According to RPBE-D3//r2SCAN+rVV10, SiH3(NMe2) adsorbed on InP(100)-(2×2), ending in P dimers with one H each (not dissociated, surface concentration 0.72E14 cm-2) (remark: not checked against measurements) has an energy of adsorption, negative when adsorption is favorable of -0.49 eV.

According to rev-vdW-DF2//r2SCAN+rVV10, RuCp2 adsorbed on GaN(10-10), with one NH2 on each top Ga and one H on each top N (not dissociated, surface concentration 1.01E14 cm-2) (remark: not checked against measurements) has an energy of adsorption, negative when adsorption is favorable of -0.48 eV.

According to rev-vdW-DF2, adsorbed BCl3 on bare Cu(110) (not dissociated, surface concentration 0.93E14 cm-2) (remark: the same calculation in r2SCAN+rVV10 missed its lab check) has an energy of adsorption, negative when adsorption is favorable of -0.94 eV.

At the r2SCAN+rVV10//rev-vdW-DF2 level, H2 adsorbed on Mo(321) precovered with 3.0 (CH3)3CN per nm² (1.67 nm² cell) (remark: the same calculation in rev-vdW-DF2 missed its lab check on clean surfaces; the layer rearranges into a higher form than its reference, and a lower one may exist; an adsorbed state may be short-lived; it may split as it lands; the layer has a lower arrangement that the search missed; the search may have missed a lower arrangement of the layer) shows an Ead (negative = bound) of -0.28 eV.